LiNi$_7$ [Fm$\bar{3}$m]
functional: DFT (PBEsol)
bulk modulus: 194 GPa

ordered Be$_2$ZnS$_{1.5}$Se$_{1.5}$ [P3m1]
functional: hybrid DFT (HSE06)
formation energy per atom: -1.0 eV per atom

Rb2PdOSe [Imm2], +1.8% shear strain between [010] and [001]
functional: DFT (PBEsol)
lowest optical phonon frequency at Γ (imaginary shown as negative): 49.70 cm^-1

Cs3Au2I [Immm]
functional: DD-r²SCANH
calculated band-gap energy: 4.3 eV

Na$_2$PbI$_4$ [Cmmm]
functional: DFT (PBEsol)
Debye temperature (elastic): 115.8 K

KLiAg$_3$NBr$_2$ [R3m]
functional: DFT (r2SCAN)
remark: doubtful: the cell and its end members may not have kept one structure
mixing energy relative to KLi$_4$NBr$_2$ and KAg$_4$NBr$_2$ in the R$\bar{3}$m structure: 18.13 meV/atom

Ti$_3$ZnAl$_2$ [P4/mmm]
functional: r²SCAN+SOC
average volume per atom: 16 Å^3/atom

MgZn$_2$Sb$_2$ [P$\bar{3}$m1]
functional: DFT (r2SCAN)
formation energy per atom: -0.2 eV per atom

ZrPtIn [F-43m]
functional: MS1
formation energy per atom: -0.8 eV per atom

Ba$_2$La$_4$SO$_7$ [R3m]
functional: DFT (PBEsol)
average electron effective mass: 0.98 mₑ

LuIrCoIn [F$\bar{4}$3m]
functional: SevenNet-l3i5 (machine-learned potential)
remark: without LO-TO splitting
highest Γ-point phonon frequency: 156 cm^-1

6H-SiC [P63mc], +3% biaxial strain in the (11-20) plane, other dimensions held
functional: Vashishta (force field)
strain energy: 28.24 meV/atom
average in-plane stress (tensile positive): 13.31 GPa